| Crystal | System | Theory | Remark | r(Ti···Cl) of the scissile bond in the transition structure [angstrom] | Transition-state imaginary-mode wavenumber with immobile slab atoms, sign dropped [cm-1] | ZPE difference between transition state and initial state [eV] |
|---|---|---|---|---|---|---|
| reaction Ti(N(CH3)2)2Cl2* → Ti(N(CH3)2)2Cl* + Cl* on Si-terminated C54-TiSi2(111) precovered with 17.6 Ti per nm² | in-plane cell area 1.36 nm² | rev-vdW-DF2 | the program warned about an electronic state | 2.86 | 66 | -0.01 |